Calculated properties

We ran PBEsol + spin-orbit coupling + Boltzmann transport on MnP-type PtSi(010) with 15.0 O atoms per nm², deposited at random and annealed (mean of 2 samples, 134 Å² surface cell) (remark: the same calculation in r2SCAN missed its lab check on pure metals) and found that its diffusivity of surface scattering, 1 - p (0 if perfectly specular) is 0.755, its resistivity increase due to surface scattering times film thickness, per surface, for thick films, averaged over the direction of current flow is 20.96 μΩ cm nm, its surface-scattering contribution to the resistivity–thickness product per surface, thick-film limit, current along [100] is 19.13 μΩ cm nm and its surface-scattering contribution to the resistivity–thickness product per surface, thick-film limit, current along [001] is 22.81 μΩ cm nm. We ran r²SCAN + Boltzmann transport on Al-terminated θ-CuAl2(001) with 8.3 O atoms per nm², deposited at random and annealed (configurational average (2 samples), supercell area A = 144 Å²) (remark: this method missed its lab check on pure metals) and found that its diffusivity of surface scattering, 1 - p (0 if perfectly specular) is 0.711 and its excess resistivity × film thickness per surface, thick-film limit is 14.15 μΩ cm nm. We ran r²SCAN + Boltzmann transport on P-3m1 Pt2Al3(01-12) with one adsorbed N atom per cell (surface unit cell of area 151 Å²) (remark: this method missed its lab check on pure metals) and found that its diffusivity of surface scattering, 1 - p (0 if perfectly specular) is 0.726, its resistivity increase due to surface scattering times film thickness, per surface, for thick films, averaged over the direction of current flow is 20.96 μΩ cm nm, its surface-scattering contribution to the resistivity–thickness product per surface, thick-film limit, current along [2-1-10] is 14.40 μΩ cm nm, its surface-scattering contribution to the resistivity–thickness product per surface, thick-film limit, current along [01-1-1] is 27.57 μΩ cm nm, its defect cross-section for diffuse scattering is 31.3 Å² and its rise in ρd above the clean-surface value, normalised to one defect per nm² is 9.04 μΩ cm nm. When Si-terminated fluorite CoSi2(100) with one adsorbed C atom per cell (113 Å² surface cell) is calculated with r²SCAN + Boltzmann transport (remark: this method missed its lab check on pure metals; the bare face reconstructs in this cell; includes a change of the whole surface's reconstruction), the diffusivity of surface scattering, 1 - p (0 if perfectly specular) is 0.572, the excess resistivity × film thickness per surface, thick-film limit is 9.36 μΩ cm nm, the defect cross-section for diffuse scattering is -7.0 Å² and the rise in ρd above the clean-surface value, normalised to one defect per nm² is -1.15 μΩ cm nm. We ran PBEsol + Boltzmann transport on CsCl-type RuAl(110) exposed to 8.0 fluorine atoms per nm², deposited randomly, post-deposition annealed (configurational average (2 samples), supercell area A = 101 Å²) (remark: the same calculation in r2SCAN missed its lab check on pure metals) and found that its diffusivity of surface scattering, 1 - p (0 if perfectly specular) is 0.758, its resistivity increase due to surface scattering times film thickness, per surface, for thick films, averaged over the direction of current flow is 8.24 μΩ cm nm, its surface-scattering contribution to the resistivity–thickness product per surface, thick-film limit, current along [001] is 4.30 μΩ cm nm and its surface-scattering contribution to the resistivity–thickness product per surface, thick-film limit, current along [1-10] is 12.19 μΩ cm nm. We ran r²SCAN + Boltzmann transport on D019 Al3Y(0001) with one adsorbed H atom per cell (surface unit cell of area 137 Å²) (remark: this method missed its lab check on pure metals) and found that its diffusivity of surface scattering, 1 - p (0 if perfectly specular) is 0.491, its excess resistivity × film thickness per surface, thick-film limit is 29.44 μΩ cm nm, its defect cross-section for diffuse scattering is 21.5 Å² and its rise in ρd above the clean-surface value, normalised to one defect per nm² is 12.92 μΩ cm nm. We ran LAK + Boltzmann transport on clean, flat face-centered cubic Rh(221) surface (1×1 surface unit cell) (remark: the same calculation in r2SCAN missed its lab check) and found that its diffusivity of surface scattering, 1 - p (0 if perfectly specular) is 0.851, its resistivity increase due to surface scattering times film thickness, per surface, for thick films, averaged over the direction of current flow is 4.66 μΩ cm nm, its surface-scattering contribution to the resistivity–thickness product per surface, thick-film limit, current along [1-10] is 3.75 μΩ cm nm, its surface-scattering contribution to the resistivity–thickness product per surface, thick-film limit, current along [11-4] is 5.58 μΩ cm nm, its complement of the specularity parameter, 1 - p, before structural relaxation (0 for specular scattering) is 0.811 and its excess resistivity × film thickness per surface, thick-film limit, assuming completely diffuse surface scattering is 5.48 μΩ cm nm. We ran PBEsol + spin-orbit coupling + Boltzmann transport on IrAl(110) surface (CsCl prototype) with one tantalum adatom per simulation cell (surface unit cell of area 101 Å²) (remark: the same calculation in r2SCAN missed its lab check on pure metals; a wider cell would probably scatter more) and found that its diffusivity of surface scattering, 1 - p (0 if perfectly specular) is 0.387, its resistivity increase due to surface scattering times film thickness, per surface, for thick films, averaged over the direction of current flow is 16.81 μΩ cm nm, its surface-scattering contribution to the resistivity–thickness product per surface, thick-film limit, current along [001] is 13.86 μΩ cm nm, its surface-scattering contribution to the resistivity–thickness product per surface, thick-film limit, current along [1-10] is 19.67 μΩ cm nm, its defect cross-section for diffuse scattering is 19.7 Å² and its rise in ρd above the clean-surface value, normalised to one defect per nm² is 8.57 μΩ cm nm. When Si-terminated C54 TiSi2(010) with one adsorbed C atom per cell (cut with its top layer 0.72 Å above the next (Ti) layer, 163 Å² surface cell, with a the shortest axis and c the longest) is calculated with LAK + Boltzmann transport (remark: the same calculation in r2SCAN missed its lab check on pure metals; the bare face reconstructs in this cell), the diffusivity of surface scattering, 1 - p (0 if perfectly specular) is 0.731, the resistivity increase due to surface scattering times film thickness, per surface, for thick films, averaged over the direction of current flow is 14.16 μΩ cm nm, the surface-scattering contribution to the resistivity–thickness product per surface, thick-film limit, current along [100] is 13.30 μΩ cm nm, the surface-scattering contribution to the resistivity–thickness product per surface, thick-film limit, current along [001] is 15.06 μΩ cm nm, the defect cross-section for diffuse scattering is 46.5 Å² and the rise in ρd above the clean-surface value, normalised to one defect per nm² is 9.00 μΩ cm nm. We ran PBEsol + Boltzmann transport on clean, flat face-centered cubic Ir(331) surface (1×1 surface unit cell) (remark: the same calculation in r2SCAN missed its lab check) and found that its diffusivity of surface scattering, 1 - p (0 if perfectly specular) is 0.807, its resistivity increase due to surface scattering times film thickness, per surface, for thick films, averaged over the direction of current flow is 5.40 μΩ cm nm, its surface-scattering contribution to the resistivity–thickness product per surface, thick-film limit, current along [1-10] is 3.31 μΩ cm nm, its surface-scattering contribution to the resistivity–thickness product per surface, thick-film limit, current along [11-6] is 7.47 μΩ cm nm, its complement of the specularity parameter, 1 - p, before structural relaxation (0 for specular scattering) is 0.745 and its excess resistivity × film thickness per surface, thick-film limit, assuming completely diffuse surface scattering is 6.68 μΩ cm nm. When body-centered cubic Mo(111) covered by a thin melt-quenched SiO2 overlayer (39×10¹⁴ atoms/cm² in the layer, 2-sample average, 155 Å² lateral cell) is calculated with LAK + Boltzmann transport (remark: the same calculation in r2SCAN missed its lab check; a learned potential made the layer), the diffusivity of surface scattering, 1 - p (0 if perfectly specular) is 0.873 and the excess resistivity × film thickness per surface, thick-film limit is 10.38 μΩ cm nm. When body-centered cubic Mo(100) covered by a thin melt-quenched Al2O3 overlayer (50×10¹⁴ atoms/cm² in the layer, 2-sample average, 159 Å² lateral cell) is calculated with LAK + Boltzmann transport (remark: the same calculation in r2SCAN missed its lab check; a learned potential made the layer; the bare face reconstructs in this cell), the diffusivity of surface scattering, 1 - p (0 if perfectly specular) is 0.850 and the excess resistivity × film thickness per surface, thick-film limit is 11.43 μΩ cm nm. We ran LAK + Boltzmann transport on bcc W(110) roughened by a half-monolayer strip of its own atoms between two straight steps (step spacing ≈ 12.9 Å, surface cell area 71 Å²) (remark: the same calculation in r2SCAN missed its lab check) and found that its diffusivity of surface scattering, 1 - p (0 if perfectly specular) is 0.487, its resistivity increase due to surface scattering times film thickness, per surface, for thick films, averaged over the direction of current flow is 7.94 μΩ cm nm, its single-surface contribution to Δρ·d in a thick film with [1-1-1] current parallel to the steps is 5.92 μΩ cm nm and its single-surface contribution to Δρ·d in a thick film with [1-12] current transverse to the steps is 9.98 μΩ cm nm. When hcp Ru(10-11) with a flat, clean surface (cut with its top layer 0.34 Å above the next, primitive surface cell) is calculated with PBEsol + Boltzmann transport (remark: the same calculation in r2SCAN missed its lab check), the diffusivity of surface scattering, 1 - p (0 if perfectly specular) is 0.517, the resistivity increase due to surface scattering times film thickness, per surface, for thick films, averaged over the direction of current flow is 4.68 μΩ cm nm, the surface-scattering contribution to the resistivity–thickness product per surface, thick-film limit, current along [1-210] is 4.02 μΩ cm nm, the surface-scattering contribution to the resistivity–thickness product per surface, thick-film limit, current along [10-1-2] is 5.34 μΩ cm nm, the complement of the specularity parameter, 1 - p, before structural relaxation (0 for specular scattering) is 0.519 and the excess resistivity × film thickness per surface, thick-film limit, assuming completely diffuse surface scattering is 9.05 μΩ cm nm. When Rh-terminated Pnma Rh2Si(001) with a flat, clean surface (cut with its top layer 0.66 Å above the next (Si) layer, primitive surface cell) is calculated with r²SCAN + Boltzmann transport (remark: this method missed its lab check on pure metals), the diffusivity of surface scattering, 1 - p (0 if perfectly specular) is 0.279, the resistivity increase due to surface scattering times film thickness, per surface, for thick films, averaged over the direction of current flow is 8.06 μΩ cm nm, the surface-scattering contribution to the resistivity–thickness product per surface, thick-film limit, current along [010] is 8.14 μΩ cm nm, the surface-scattering contribution to the resistivity–thickness product per surface, thick-film limit, current along [100] is 7.98 μΩ cm nm, the complement of the specularity parameter, 1 - p, before structural relaxation (0 for specular scattering) is 0.280 and the excess resistivity × film thickness per surface, thick-film limit, assuming completely diffuse surface scattering is 28.91 μΩ cm nm. We ran PBEsol + Boltzmann transport on F/bcc-Mo(211) (8.2 atoms nm⁻², randomly deposited, then annealed) (configurational average (2 samples), supercell area A = 146 Å²) (remark: the same calculation in r2SCAN missed its lab check) and found that its diffusivity of surface scattering, 1 - p (0 if perfectly specular) is 0.605, its resistivity increase due to surface scattering times film thickness, per surface, for thick films, averaged over the direction of current flow is 6.74 μΩ cm nm, its surface-scattering contribution to the resistivity–thickness product per surface, thick-film limit, current along [1-1-1] is 6.01 μΩ cm nm and its surface-scattering contribution to the resistivity–thickness product per surface, thick-film limit, current along [01-1] is 7.46 μΩ cm nm. When bcc Mo(100) under a thin melt-quenched Ta layer (30×10¹⁴ atoms/cm² in the layer, 2-sample average, 159 Å² lateral cell) is calculated with r²SCAN + Boltzmann transport (remark: this method missed its lab check; a learned potential made the layer; the bare face reconstructs in this cell; so thin a layer can crystallize, which makes the result depend on the cell), the diffusivity of surface scattering, 1 - p (0 if perfectly specular) is 0.703 and the excess resistivity × film thickness per surface, thick-film limit is 8.99 μΩ cm nm. When CsCl-structured IrAl(110) with a thin SiO2 capping layer made by melt-quenching (38×10¹⁴ atoms/cm² in the layer, 2-sample average, 101 Å² lateral cell) is calculated with PBEsol + Boltzmann transport (remark: the same calculation in r2SCAN missed its lab check on pure metals; a learned potential made the layer; a wider cell would probably scatter more), the diffusivity of surface scattering, 1 - p (0 if perfectly specular) is 0.443, the resistivity increase due to surface scattering times film thickness, per surface, for thick films, averaged over the direction of current flow is 18.09 μΩ cm nm, the surface-scattering contribution to the resistivity–thickness product per surface, thick-film limit, current along [001] is 13.51 μΩ cm nm and the surface-scattering contribution to the resistivity–thickness product per surface, thick-film limit, current along [1-10] is 22.50 μΩ cm nm. We ran r²SCAN + Boltzmann transport on CsCl-type NiAl(110) exposed to 7.5 fluorine atoms per nm², deposited randomly, post-deposition annealed (configurational average (2 samples), supercell area A = 93 Å²) (remark: this method missed its lab check on pure metals) and found that its diffusivity of surface scattering, 1 - p (0 if perfectly specular) is 0.756, its resistivity increase due to surface scattering times film thickness, per surface, for thick films, averaged over the direction of current flow is 10.47 μΩ cm nm, its surface-scattering contribution to the resistivity–thickness product per surface, thick-film limit, current along [001] is 7.43 μΩ cm nm and its surface-scattering contribution to the resistivity–thickness product per surface, thick-film limit, current along [1-10] is 13.52 μΩ cm nm. We ran PBEsol + spin-orbit coupling + Boltzmann transport on Si-terminated MnP-type IrSi(001) with a flat, clean surface (cut with its top layer 0.89 Å above the next (Ir) layer, primitive surface cell) (remark: the same calculation in r2SCAN missed its lab check on pure metals) and found that its diffusivity of surface scattering, 1 - p (0 if perfectly specular) is 0.589, its resistivity increase due to surface scattering times film thickness, per surface, for thick films, averaged over the direction of current flow is 43.74 μΩ cm nm, its surface-scattering contribution to the resistivity–thickness product per surface, thick-film limit, current along [010] is 0.15 μΩ cm nm, its surface-scattering contribution to the resistivity–thickness product per surface, thick-film limit, current along [100] is 87.37 μΩ cm nm, its complement of the specularity parameter, 1 - p, before structural relaxation (0 for specular scattering) is 0.451 and its excess resistivity × film thickness per surface, thick-film limit, assuming completely diffuse surface scattering is 74.23 μΩ cm nm. We ran r²SCAN + Boltzmann transport on L12 Al3Li(111) with 16.2 O atoms per nm², deposited at random and annealed (configurational average (2 samples), supercell area A = 111 Å²) (remark: this method missed its lab check on pure metals) and found that its diffusivity of surface scattering, 1 - p (0 if perfectly specular) is 0.897 and its excess resistivity × film thickness per surface, thick-film limit is 12.98 μΩ cm nm. When ScAl(110) surface (CsCl prototype) with one oxygen adatom per simulation cell (surface unit cell of area 128 Å²) is calculated with PBEsol + Boltzmann transport (remark: the same calculation in r2SCAN missed its lab check on pure metals; the bare face reconstructs in this cell), the diffusivity of surface scattering, 1 - p (0 if perfectly specular) is 0.230, the resistivity increase due to surface scattering times film thickness, per surface, for thick films, averaged over the direction of current flow is 8.74 μΩ cm nm, the surface-scattering contribution to the resistivity–thickness product per surface, thick-film limit, current along [001] is 7.67 μΩ cm nm, the surface-scattering contribution to the resistivity–thickness product per surface, thick-film limit, current along [1-10] is 9.76 μΩ cm nm, the defect cross-section for diffuse scattering is 23.8 Å² and the rise in ρd above the clean-surface value, normalised to one defect per nm² is 9.03 μΩ cm nm. We ran r²SCAN + Boltzmann transport on P63/mmc Al3Ir(11-20) with a flat, clean surface (1×1 surface unit cell) (remark: this method missed its lab check on pure metals) and found that its diffusivity of surface scattering, 1 - p (0 if perfectly specular) is 0.152, its resistivity increase due to surface scattering times film thickness, per surface, for thick films, averaged over the direction of current flow is 7.20 μΩ cm nm, its surface-scattering contribution to the resistivity–thickness product per surface, thick-film limit, current along [1-100] is 13.66 μΩ cm nm, its surface-scattering contribution to the resistivity–thickness product per surface, thick-film limit, current along [0001] is 0.87 μΩ cm nm, its complement of the specularity parameter, 1 - p, before structural relaxation (0 for specular scattering) is 0.317 and its excess resistivity × film thickness per surface, thick-film limit, assuming completely diffuse surface scattering is 47.41 μΩ cm nm. When Pd/Si-terminated Fe2P-type Pd2Si(10-10) with a flat, clean surface (1×1 surface unit cell) is calculated with PBEsol + Boltzmann transport (remark: the same calculation in r2SCAN missed its lab check on pure metals), the diffusivity of surface scattering, 1 - p (0 if perfectly specular) is 0.378, the resistivity increase due to surface scattering times film thickness, per surface, for thick films, averaged over the direction of current flow is 11.75 μΩ cm nm, the surface-scattering contribution to the resistivity–thickness product per surface, thick-film limit, current along [0001] is 5.34 μΩ cm nm, the surface-scattering contribution to the resistivity–thickness product per surface, thick-film limit, current along [1-210] is 18.09 μΩ cm nm, the complement of the specularity parameter, 1 - p, before structural relaxation (0 for specular scattering) is 0.377 and the excess resistivity × film thickness per surface, thick-film limit, assuming completely diffuse surface scattering is 31.06 μΩ cm nm. When hcp Ru(0001) under a graphene monolayer (surface unit cell of area 101 Å²) is calculated with r²SCAN + Boltzmann transport (remark: this method missed its lab check), the diffusivity of surface scattering, 1 - p (0 if perfectly specular) is 0.329 and the excess resistivity × film thickness per surface, thick-film limit is 2.35 μΩ cm nm. We ran PBEsol + Boltzmann transport on fcc Cu(100) under a thin melt-quenched SiC layer (layer of 45 atoms per nm², mean of 2 samples, 102 Å² surface cell) (remark: the same calculation in r2SCAN missed its lab check; a learned potential made the layer) and found that its diffusivity of surface scattering, 1 - p (0 if perfectly specular) is 0.966 and its excess resistivity × film thickness per surface, thick-film limit is 11.08 μΩ cm nm. When D022 Al3Ti(112) with a flat, clean surface (primitive surface cell) is calculated with LAK + Boltzmann transport (remark: the same calculation in r2SCAN missed its lab check on pure metals), the diffusivity of surface scattering, 1 - p (0 if perfectly specular) is 0.690, the resistivity increase due to surface scattering times film thickness, per surface, for thick films, averaged over the direction of current flow is 17.44 μΩ cm nm, the surface-scattering contribution to the resistivity–thickness product per surface, thick-film limit, current along [11-1] is 18.08 μΩ cm nm, the surface-scattering contribution to the resistivity–thickness product per surface, thick-film limit, current along [1-10] is 16.74 μΩ cm nm, the complement of the specularity parameter, 1 - p, before structural relaxation (0 for specular scattering) is 0.671 and the excess resistivity × film thickness per surface, thick-film limit, assuming completely diffuse surface scattering is 25.27 μΩ cm nm. When the fcc Cu(100) surface with 1 ML of H adsorbed in a (1×1) structure (1×1 surface unit cell) is calculated with PBEsol + Boltzmann transport (remark: the same calculation in r2SCAN missed its lab check; the layer's order was imposed; the layer has no moiré or disorder to scatter from), the diffusivity of surface scattering, 1 - p (0 if perfectly specular) is 0.023 and the excess resistivity × film thickness per surface, thick-film limit is 0.26 μΩ cm nm. We ran LAK + Boltzmann transport on clean Al-terminated Ru2Al3(101) surface (Os2Al3-type structure) ((Ru) subsurface layer 0.60 Å below the top layer as cut, p(1×1) cell) (remark: the same calculation in r2SCAN missed its lab check on pure metals) and found that its diffusivity of surface scattering, 1 - p (0 if perfectly specular) is 0.911, its resistivity increase due to surface scattering times film thickness, per surface, for thick films, averaged over the direction of current flow is 41.29 μΩ cm nm, its surface-scattering contribution to the resistivity–thickness product per surface, thick-film limit, current along [010] is 4.93 μΩ cm nm, its surface-scattering contribution to the resistivity–thickness product per surface, thick-film limit, current along [10-1] is 77.76 μΩ cm nm, its complement of the specularity parameter, 1 - p, before structural relaxation (0 for specular scattering) is 0.874 and its excess resistivity × film thickness per surface, thick-film limit, assuming completely diffuse surface scattering is 45.31 μΩ cm nm. When Co/Si-terminated B20 CoSi(210) with a flat, clean surface (cut with its top layer 0.18 Å above the next (Co/Si) layer, termination variant 1, primitive surface cell) is calculated with r²SCAN + Boltzmann transport (remark: this method missed its lab check on pure metals; leaves out conduction by topological surface states; a lower electronic state was found but not used), the diffusivity of surface scattering, 1 - p (0 if perfectly specular) is 0.301, the resistivity increase due to surface scattering times film thickness, per surface, for thick films, averaged over the direction of current flow is 63.45 μΩ cm nm, the surface-scattering contribution to the resistivity–thickness product per surface, thick-film limit, current along [001] is 30.83 μΩ cm nm, the surface-scattering contribution to the resistivity–thickness product per surface, thick-film limit, current along [1-20] is 95.75 μΩ cm nm, the complement of the specularity parameter, 1 - p, before structural relaxation (0 for specular scattering) is 0.282 and the excess resistivity × film thickness per surface, thick-film limit, assuming completely diffuse surface scattering is 210.58 μΩ cm nm. We ran r²SCAN + Boltzmann transport on thin melt-quenched SiO2 film on fcc Rh(100) (39×10¹⁴ atoms/cm² in the layer, 2-sample average, 116 Å² lateral cell) (remark: this method missed its lab check; a learned potential made the layer) and found that its diffusivity of surface scattering, 1 - p (0 if perfectly specular) is 0.844 and its excess resistivity × film thickness per surface, thick-film limit is 5.62 μΩ cm nm. We ran PBEsol + Boltzmann transport on fcc Ag(111) with 4.3 O atoms per nm², deposited at random and annealed (mean of 2 samples, 117 Å² surface cell) (remark: the same calculation in r2SCAN missed its lab check; some of the deposited atoms didn't stay) and found that its diffusivity of surface scattering, 1 - p (0 if perfectly specular) is 0.707 and its excess resistivity × film thickness per surface, thick-film limit is 10.82 μΩ cm nm.